First-principles data

Formula	Symmetry	System	Method	Remark	Result
RuPSe	#14	Cl atom occupying a Se lattice site	r2SCAN with HSE06 band edges	-	unpaired-spin count for q = +1 0.00; unpaired-spin count for q = 0 1; unpaired-spin count for q = -1 0.00
NaAgZnF4	Imma	interstitial Zn	r2SCAN with HSE06 band edges	-	unpaired-spin count for q = +2 0.00; unpaired-spin count for q = +1 1; unpaired-spin count for q = 0 0.00
Na6MgS4	#186	Na on the Mg site	r2SCAN with HSE06 band edges	-	unpaired-spin count for q = +1 0.00; unpaired-spin count for q = 0 1; unpaired-spin count for q = -1 0.00
silicon dicarbodiimide	#224	vacancy on the N sublattice	r2SCAN with HSE06 band edges	The perfect crystal gains by a distortion that a defect or a carrier set off in another calculation, so it is probably unstable at 0 K, and these numbers are for the undistorted form; From another starting structure this defect rearranged the whole cell, so a lower form exists, its energies are upper limits, and its levels may be wrong	unpaired-spin count for q = +1 0.00; unpaired-spin count for q = 0 1; unpaired-spin count for q = -1 0.00
brookite TiO2	Pbca	Si on Ti's site	r2SCAN with HSE06 band edges	-	unpaired-spin count for q = +3 1; unpaired-spin count for q = +2 0.00; unpaired-spin count for q = 0 0.00
beta-gallium(III) selenide	-	vacancy on the Ga sublattice, crystallographic site 4a located at 0, 0.09, 0	r2SCAN with HSE06 band edges	-	unpaired-spin count for q = +1 0.00; unpaired-spin count for q = -1 0.00; unpaired-spin count for q = -2 1; unpaired-spin count for q = -3 0.00
Hf3GeO8	#121	Al atom occupying a Ge lattice site	r2SCAN with HSE06 band edges	-	unpaired-spin count for q = +3 0.00; unpaired-spin count for q = +2 1; unpaired-spin count for q = +1 0.00; unpaired-spin count for q = 0 1; unpaired-spin count for q = -1 0.00
K4GeSe4	#218	Br atom occupying a Se lattice site, lattice site 24i, frac. coords [0.1, 0.35, 0.61]	r2SCAN+rVV10 with HSE06 band edges	-	unpaired-spin count for q = +1 0.00; unpaired-spin count for q = 0 1; unpaired-spin count for q = -1 0.00
Sr2GaNbO6	#87	N atom occupying an O lattice site, reduced coordinates (0, 0, 0.25), position 4e	r2SCAN with HSE06 band edges	-	unpaired-spin count for q = +3 2; unpaired-spin count for q = +2 1; unpaired-spin count for q = 0 1; unpaired-spin count for q = -1 0.00
AgZnInSe3	#8	Ag on the Zn site	r2SCAN+rVV10 with HSE06 band edges	-	unpaired-spin count for q = 0 1; unpaired-spin count for q = -1 0.00
barium tungstate-II	-	C atom occupying an O lattice site, reduced coordinates (0.22, 0.73, 0.55), position 4e	r2SCAN with HSE06 band edges	further charges may be stable	unpaired-spin count for q = +4 0.00; unpaired-spin count for q = +2 0.00; unpaired-spin count for q = +1 1; unpaired-spin count for q = 0 0.00; unpaired-spin count for q = -2 0.00
tetragonal perovskite strontium stannate	-	vanadium atom occupying a Sn lattice site	r2SCAN with HSE06 band edges	-	unpaired-spin count for q = +1 0.00; unpaired-spin count for q = 0 1; unpaired-spin count for q = -1 2
YPSe3S	P-1	Se vacancy, site 2i at 0.12 0.53 0.77	r2SCAN+rVV10 with HSE06 band edges	further charges may be stable	unpaired-spin count for q = +2 0.00; unpaired-spin count for q = +1 1; unpaired-spin count for q = 0 0.00
ordered In0.25Al0.75N	#8	vacancy on the N sublattice, crystallographic site 2a located at 0.42, 0, 0.73	r2SCAN with HSE06 band edges	further charges may be stable	unpaired-spin count for q = +2 1; unpaired-spin count for q = +1 0.00
Ca2Hf7O16	#148	Ca on the Hf site, at (0.0, 0.37, 0.89), Wyckoff 18f	r2SCAN with HSE06 band edges	further charges may be stable	unpaired-spin count for q = -1 1; unpaired-spin count for q = -2 0.00
ordered In0.5Al0.5N	#122	Ni atom occupying an In lattice site	r2SCAN with HSE06 band edges	-	unpaired-spin count for q = +2 1; unpaired-spin count for q = +1 2; unpaired-spin count for q = 0 3; unpaired-spin count for q = -1 2
Ag10Si4O13	#2	Al atom occupying a Si lattice site, lattice site 2i, frac. coords [0.22, 0.58, 0.75]	r2SCAN with HSE06 band edges	further charges may be stable	unpaired-spin count for q = 0 1; unpaired-spin count for q = -1 0.00
CaTi2O5	#55	vacancy on the Ti sublattice, reduced coordinates (0, 0, 0.24), position 4e	r2SCAN with HSE06 band edges	further charges may be stable	unpaired-spin count for q = +4 2; unpaired-spin count for q = +3 1; unpaired-spin count for q = +2 0.00; unpaired-spin count for q = 0 0.00; unpaired-spin count for q = -2 0.00; unpaired-spin count for q = -4 0.00
Cu2SiS3	#36	Mg atom occupying a Cu lattice site	r2SCAN with HSE06 band edges	-	unpaired-spin count for q = +1 0.00; unpaired-spin count for q = 0 1
C8H6Cl2O4	#62	vacancy on the H sublattice, 8d site (0.05, 0.53, 0.73)	r2SCAN+rVV10 with HSE06 band edges	further charges may be stable	unpaired-spin count for q = 0 1
caesium tetrafluoroborate	#62	Sr atom occupying a Cs lattice site	r2SCAN with HSE06 band edges	further charges may be stable	unpaired-spin count for q = +1 0.00; unpaired-spin count for q = 0 1
molybdenum(VI) oxide	#176	interstitial Li atom	r2SCAN with HSE06 band edges	further charges may be stable	unpaired-spin count for q = +1 0.00; unpaired-spin count for q = 0 1
MgGa4O7	#15	Li atom occupying a Mg lattice site	r2SCAN with HSE06 band edges	further charges may be stable	unpaired-spin count for q = 0 1; unpaired-spin count for q = -1 0.00
BeCdSi2P4	#82	vacancy on the Be sublattice	r2SCAN with HSE06 band edges	further charges may be stable	unpaired-spin count for q = +2 0.00; unpaired-spin count for q = +1 1; unpaired-spin count for q = -1 1; unpaired-spin count for q = -2 0.00